Calculations on the (010) face of Co3Al4 intermetallic (Cm, #8) (6.8 Å thin film) with DFT-PBEsol yield an average nearest-neighbor distance ⟨dNN⟩ of 2.354 angstrom, a film thickness (nucleus to nucleus) of 5.630 angstrom and a minimum interatomic distance of 2.280 angstrom.
Calculations on a (010)-oriented film of PtNiGeSi (around 12 angstroms thick, outermost platinum swapped out for ruthenium) with DFT-r2SCAN yield a density of states at the Fermi energy of 0.396 states/eV per atom.
Calculations on a sheet of SbGaSe2Te (R3m) (1 layer) with PBE+D3(BJ) (remark: doubtful) yield an ionization potential (IP) of 4.40 eV.
Calculations on the (001) face of lithium cobalt arsenide LiCoAs (P4/nmm, #129) (6.1 Å thin film) with DFT (LDA) yield an average DOS within approximately ±0.2 eV of the Fermi level of 0.788 states/eV per atom.
With DFT-PBEsol, we obtain for the niobium chromium carbide NbCrC (P4/nmm, #129) an average DOS within approximately ±0.2 eV of the Fermi level of 0.551 states/eV per atom.
Calculations on AlGaP2O8 (C2, #5) with MACE-MPA-0 (machine-learned potential) yield a heat of formation of -2.58 eV per atom.
With HSEsol, we obtain for a sheet of HfPtSSe3 (Cm) (1 layer) (remark: doubtful) an ionization potential (IP) of 5.96 eV.
Calculations on the indium gallium aluminum nitride In2GaAlN4 (Pm, #6) with GFN1-xTB (tight binding) yield an energy of mixing ΔE_mix (reference states: Ga3AlN4 and In3AlN4, both in space group Pm) of -60.09 meV per atom.